Calculated properties

Li<sub>6</sub>OTe<sub>2</sub> in Fm-3m / r²SCAN / modulus of rigidity (G): 17 GPa / modulus of elasticity in tension: 43 GPa